Computed values

Task: estimate the DFT (r2SCAN) result for Rb$_{3}$K(BF$_{4}$)$_{4}$ [P$\bar{4}$m2].
Answer: volume per atom 14.5 A^3/atom

Q: What does DFT (r2SCAN) give for CeAgSe2 [I41md]?
A: The volume per atom is 26.9 A^3/atom.